amorphous InGaO_x (In/Ga = 1/2), Ga atom (bonded to 5 O at 1.84 to 2.07 Å), defect-free, quenched sample 4; r2SCAN with semicore states (remark: such values missed their lab check; a learned potential made the glass); quadrupole coupling C_Q of ⁷¹Ga -21.1 MHz
amorphous Ga-Zn oxide (Ga:Zn = 5:1), Ga atom (bonded to 4 O at 1.83 to 1.85 Å) (the lower in coupling of 2 such), defect-free, quenched sample 6; r2SCAN with semicore states (remark: such values missed their lab check; a learned potential made the glass; the sign means little, as η is near 1); quadrupole coupling C_Q of ⁷¹Ga 13.7 MHz
amorphous InGaO_x (In/Ga = 1/5), Ga atom (bonded to 4 O; to 5 O without the defect; 3.96 Å from the defect) at an O vacancy holding one H (charge -1; as H on metal; the missing O was bonded to 1 In and 2 Ga; nearest metals Ga at 1.3 Å, Ga at 2.0 Å, In at 2.2 Å, Ga at 3.5 Å and Ga at 3.6 Å); r2SCAN (remark: such values missed their lab check; a learned potential made the glass; metals trap two of the electrons, and in HSE06 such forms are almost never as stable as charge +1; the sign means little, as η is near 1); quadrupole coupling C_Q of ⁷¹Ga -17.6 MHz; field-gradient asymmetry η 0.92